{"compound": "Cu2O(100) with 5.6×10¹⁴ cm⁻² bridging OH (copper native oxide model)", "system": "bis(ethylcyclopentadienyl)ruthenium adsorbed on a full inhibitor layer of butylphosphonic acid (bound by BuPO3H2 + OH* → PC4H10O3* + H2O; 5.6 per nm²), less one molecule per cell,, 1.43 nm² cell", "method": "transition-state theory on rev-vdW-DF2//r²SCAN+rVV10", "remark": "not checked against measurements; the reference layer relaxed to a lower form; with estimated vibrations", "log10 of the rate constant of molecular desorption in s⁻¹ (150 °C)": 12.0}
{"compound": "single Ne atom on a freestanding h-BN monolayer with one B vacancy", "method": "rev-vdW-DF2 on r²SCAN+rVV10 geometries", "remark": "r2SCAN+rVV10 missed its lab check on the few such cases measured; partly strain, at r2SCAN+rVV10's lattice constant", "energy relative to the free gas (at the transition state for passing through) [eV]": 3.11, "barrier to pass through the sheet from its physisorption well [eV]": 3.15}
{"compound": "C", "space_group": "Fd-3m", "system": "interstitial Mg, charge +2, no free-carrier scattering", "method": "r²SCAN + T-matrix and Boltzmann transport", "remark": "this method missed its lab check on dopants that give free carriers", "threshold defect concentration (lowering the lattice thermal conductivity at 300 K by 10%) [cm⁻³]": 1.2e+18, "threshold defect concentration (lowering the lattice thermal conductivity at 300 K by 50%) [cm⁻³]": 1.6e+19}
{"compound": "4H-SiC", "system": "H interstitial defect (H(i)), 4H polytype, charge 0, spin 1/2, about C3v symmetry, nucleus: Si with 4 C at 1.89 to 1.91 Å and 1 H at 1.94 Å, 1.94 Å from the atom with the most spin, mean of 3 alike", "method": "PBEsol on HSE06 geometries", "remark": "this charge is never the stable one; the isotropic part lacks core polarization", "isotropic ²⁹Si hyperfine coupling a [MHz]": -39.6, "axial ²⁹Si hyperfine coupling b (A∥ = a + 2b) [MHz]": 0.14}
{"compound": "amorphous SiBCN containing 8 atomic percent hydrogen (modeled as Si28B24N54C8H10)", "system": "reaction B-N + H2 → B-H + H-N of one molecule with one B-N bond, at one 1.44 Å bond picked for a low product, with the attacked B bonded to 2 N and 1 C, and the leaving N to 1 H and 2 B at angles of 104° and 114° to the bond, with the molecule beside it, before it reacts", "method": "r²SCAN+rVV10", "remark": "the glass is a bond-switching model", "Bader charge of the attacked B [e]": 2.16, "Bader charge of the leaving N [e]": -2.00, "Bader charge of the molecule's attacking H [e]": 0.01, "Bader charge of the transferred H [e]": -0.03}
{"compound": "tetragonal (P4mm) PbTiO3(001) sandwiched between short-circuited Pt(001) electrodes", "system": "21 cation planes thick, ending in PbO, fcc Pt strained to fit the film, abrupt single-domain model, planes counted from the interface that the polarization points away from", "method": "r²SCAN+rVV10", "remark": "not checked against measurements", "density of states at the Fermi level in cation plane 1 [per eV per cation]": 0.13, "density of states at the Fermi level in cation plane 2 [per eV per cation]": 0.033, "density of states at the Fermi level in cation plane 3 [per eV per cation]": 0.0047, "density of states at the Fermi level in cation plane 4 [per eV per cation]": 0.0012, "density of states at the Fermi level in cation plane 5 [per eV per cation]": 0.00014, "density of states at the Fermi level in cation plane 6 [per eV per cation]": 4.3e-05}
{"compound": "α-cristobalite SiO2(101) with 4.9 single silanols per nm²", "system": "C atom (in a molecule with no bond to the surface; bonded to 2 H, N and C; one of 4 alike) of intact adsorbed Hf(NEtMe)4, coverage 0.61 per nm²", "method": "HSE06 ΔSCF on r²SCAN+rVV10 geometries", "remark": "not checked against measurements; at best metastable, as a reacted form is lower", "core-level C 1s binding-energy shift (relative to C bonded to 2 H, N and C in gaseous Hf(NEtMe)4) [eV]": 0.07}
{"compound": "elementary step Mo(CH3)Br3* + * → MoBr3* + CH3* on Mo(110)", "method": "RPBE//rev-vdW-DF2", "remark": "the path may rise further; only an estimate, as no saddle converged; a reactant or product has no intact minimum; further bonds break past the saddle", "activation barrier from the adsorbed reactant [eV]": 0.10}
{"compound": "amorphous In-Ga-Zn-O (In:Ga:Zn = 2:1:2)", "system": "Zn atom (bonded to 4 O; 3.69 Å from the defect) at an O vacancy holding one H (charge +1; as H on metal; the missing O was bonded to 2 Ga and 1 Zn; nearest metals Ga at 1.8 Å, Zn at 2.1 Å, Ga at 2.3 Å, Zn at 2.9 Å and In at 3.2 Å)", "method": "LAK on r²SCAN geometries", "remark": "such values missed their lab check; a learned potential made the glass", "quadrupole coupling C_Q of ⁶⁷Zn [MHz]": -21.2}
{"compound": "Cu", "space_group": "Fm-3m", "system": "Cu-site Hf at the (111) ISF", "method": "r2SCAN meta-GGA", "remark": "this method missed its lab check", "change in the fault energy per 1% of sites (estimated for a dilute random solution) [mJ/m²]": -3.5}
{"compound": "the reaction Si(CH3)3* → Si(CH3)2* + CH3* on Ru(0001)", "method": "harmonic transition-state theory on RPBE//rev-vdW-DF2", "log10 of the forward rate constant in s⁻¹ (200 °C)": 10.3, "log10 of the forward rate constant in s⁻¹ (300 °C)": 10.7, "log10 of the forward rate constant in s⁻¹ (400 °C)": 11.0, "log10 of the backward rate constant in s⁻¹ (300 °C, per site at unit coverages)": 6.4}
{"compound": "elementary step SiCl2F* → SiClF* + Cl* on the Ni-terminated (100) surface of δ-Ni2Si (axes b < a < c)", "method": "harmonic transition-state theory on rev-vdW-DF2", "remark": "this method missed its lab check on barriers; only an estimate, as no saddle converged", "log10 of the forward rate constant in s⁻¹ (200 °C)": 9.7, "log10 of the forward rate constant in s⁻¹ (300 °C)": 10.2, "log10 of the forward rate constant in s⁻¹ (400 °C)": 10.5, "log10 of the backward rate constant in s⁻¹ (300 °C, per site at unit coverages)": 8.7}